DFT results

HSE06-D3(BJ)//r2SCAN+rVV10 predicts that a neutral Si atom on Ga's site in clean GaN(000-1)-2×2 with Ga adatoms (1.05 nm² cell) (remark: r2SCAN+rVV10 missed its lab check; the polar slab has an unscreened field; the reference has a trapped carrier, so it depends on that one's depth) has a segregation energy from the sixth atomic layer to an adatom's place (negative if favourable) of 1.52 eV, a ΔE_seg from layer 6 to layer 2, negative when the atom prefers layer 2 of -0.82 eV and an energy of the atom in the fourth layer relative to the sixth layer of -0.11 eV. RPBE//r2SCAN+rVV10 gives a neutral S atom on N's site in H-terminated GaN(0001)-(2×2) with N adatoms (1.05 nm² supercell) (remark: r2SCAN+rVV10 missed its lab check; includes a rearrangement of the surface; may include the trapping of the dopant's carrier; the polar slab has an unscreened field) a segregation energy from the sixth atomic layer to an adatom's place (negative if favourable) of -1.92 eV and a ΔE_seg from layer 6 to layer 2, negative when the atom prefers layer 2 of -2.77 eV. RPBE//r2SCAN+rVV10 gives a neutral In atom on Al's site in clean AlN(000-1) with a 2×2 Al-adatom reconstruction (1.00 nm² supercell) (remark: r2SCAN+rVV10 missed its lab check) a segregation energy from the sixth atomic layer to an adatom's place (negative if favourable) of -1.80 eV, a ΔE_seg from layer 6 to layer 2, negative when the atom prefers layer 2 of -1.22 eV and an energy of the atom in the fourth layer relative to the sixth layer of -0.05 eV. HSE06-D3(BJ)//r2SCAN+rVV10 gives a neutral C atom on Ge's site in clean Ge(111)-(2×2) with adatoms (1.66 nm² supercell) (remark: r2SCAN+rVV10 missed its lab check) a segregation energy from the sixth atomic layer to an adatom's place (negative if favourable) of 1.37 eV, a segregation energy from the sixth atomic layer to the top atomic layer (a site that bears an adatom) (negative if favourable) of 0.57 eV, a segregation energy from the sixth atomic layer to the top atomic layer (a threefold site) (negative if favourable) of -0.15 eV, a ΔE_seg from layer 6 to layer 2, negative when the atom prefers layer 2 of -0.48 eV and a 6th-to-3rd-layer segregation energy, negative when segregation is favoured of -0.14 eV.